Calculated properties

Re2FeAl (space group Pmmm) was studied in PBEsol (remark: doubtful), where its net moment equals 0.22 μB per atom.